Simulation summary

crystal; space group; functional; result
C14H14B2N2O12Pt; P-1; r²SCAN+rVV10 shifted to the HSE06 gap; "direct absorption edge (α = 1 μm⁻¹) 3.83 eV; computed excess of the optical onset over the energy gap 0.75 eV; direct absorption edge (α = 10 μm⁻¹) 4.08 eV; linear absorption coefficient (direct transitions, 589 nm) 0.00 per μm; theoretical maximum power conversion efficiency of a 0.5 μm thick solar cell from direct absorption 0.6 %"
VOF; C2; r²SCAN+U; "m_e* (9° from a*) 5.2 m_0; b-axis electron effective mass 6.2 m_0; effective electron mass at 9° to the c direction 11 m_0"
Cl3NYb2; #2; r2SCAN; "principal component of the electric field gradient at the nitrogen site 5.71 ×10²¹ V/m²; N quadrupolar asymmetry parameter η_Q 0.93; magnitude of e²qQ/h at the N site 2.82 MHz; highest nuclear quadrupole resonance frequency of nitrogen 2.77 MHz"
Pt2RhS4; Imma; r2SCAN; ρλ product along the least favorable axis 24.8 ×10⁻¹⁶ Ω m²
Br6KSb; #84; r²SCAN+rVV10; "energy above the convex hull 10 meV/atom; cohesion energy 2.44 eV/atom; theoretical density 3.84 g cm⁻³; formation energy with SOC -0.862 eV/atom"
BeEuF6K; #11; HSE06; computed min. direct gap 5.41 eV
C2Pa2Rh; #139; r2SCAN; "principal component of the electric field gradient at the rhodium site -18.2 ×10²¹ V/m²; Rh quadrupolar asymmetry parameter η_Q 0.00; principal component of the electric field gradient at the carbon site 0.42 ×10²¹ V/m²; C quadrupolar asymmetry parameter η_Q 0.00"
CrMg6O8V; #123; r²SCAN+U; "hyperbolic spectral bandwidth Δ(ħω) 0.46 eV; mean ε2 over 800–2500 nm (interband only, no Drude term) 1.2"
As2GeRh3Sc3; #189; r2SCAN; "11 component of the elastic stiffness tensor in Voigt notation 243 GPa; 12 component of the elastic stiffness tensor in Voigt notation 95.0 GPa; 13 component of the elastic stiffness tensor in Voigt notation 131 GPa; 33 component of the elastic stiffness tensor in Voigt notation 220 GPa; 44 component of the elastic stiffness tensor in Voigt notation 71.7 GPa"
C2FeHo; #38; r2SCAN; "Ho 5d orbital occupancy per atom 2.0; normalized first moment of the occupied Ho 5d projected density of states about E_F -3.95 eV; Fe 3d orbital occupancy per atom 6.6; normalized first moment of the occupied Fe 3d projected density of states about E_F -2.68 eV; C 2p orbital occupancy per atom 3.3; normalized first moment of the occupied C 2p projected density of states about E_F -5.21 eV"
CsCl-type CdEu; -; r2SCAN; "unscreened free-electron (Drude) plasma energy 3.84 eV; energy of the lowest plasmon mode 6.40 eV; Q_LSP (−ε′/ε″) at 633 nm 0.19; total solar absorptance of an opaque surface 42 %; VLT (10 nm film) 39 %; mean ε2 over 800–2500 nm (interband only, no Drude term) 33"
CrP4O12; P21; r²SCAN+U; "hole mass along the b-axis 8.9 m_0; m_h* (17° from c*) 12 m_0; hole effective mass at 17° from the a axis 49 m_0"
CoGe2La; #63; r2SCAN; electronic DOS at the Fermi energy 0.34 per eV per atom
C4Ti2V3; #12; r2SCAN; "11 component of the elastic stiffness tensor in Voigt notation 426 GPa; 12 component of the elastic stiffness tensor in Voigt notation 139 GPa; 13 component of the elastic stiffness tensor in Voigt notation 140 GPa; 22 component of the elastic stiffness tensor in Voigt notation 475 GPa; 23 component of the elastic stiffness tensor in Voigt notation 100 GPa; 33 component of the elastic stiffness tensor in Voigt notation 465 GPa"
Pu2Rb3S6U; #12; r²SCAN+rVV10; "energy above the convex hull 0.0 meV/atom; cohesion energy 4.76 eV/atom; theoretical density 5.72 g cm⁻³"
Rb2YPuO6; Fm-3m; r2SCAN; mean atomic volume 15.7 Å³ per atom
NiRhPtZn; F-43m; r2SCAN; "Ni magnetic moment 1.10 Bohr magnetons; Rh magnetic moment 0.69 Bohr magnetons; Pt magnetic moment 0.27 Bohr magnetons"
BiCs2F6Rb; #225; r2SCAN; valence-band separation E_v1 − E_v2 2.17 eV
Ag2Ba2Mg; #12; r2SCAN; 46 component of the elastic stiffness tensor in Voigt notation 0.1 GPa
Ni4Rh; I4/m; r2SCAN; "relative change in magnetic moment per unit volumetric strain, (dM/M)/(dV/V) 0.76; bulk modulus −V(∂P/∂V) 224 GPa"
B2Ru2Y; #70; r2SCAN; "CIELAB lightness 77; CIELAB a* (+ red, − green) -1; CIELAB b* 5; chroma C* 5"
LiPd6Pt; #225; r2SCAN; "Pd 4d orbital occupancy per atom 9.3; normalized first moment of the occupied Pd 4d projected density of states about E_F -2.62 eV; Pt 5d orbital occupancy per atom 8.9; normalized first moment of the occupied Pt 5d projected density of states about E_F -3.20 eV"
Y6CoS5; C2/m; HSE06; computed E_g (one spin channel) 0.71 eV
AgB2O16S4; #2; r2SCAN; mean Ag spin moment together with the spin it induces in its surroundings 1 Bohr magnetons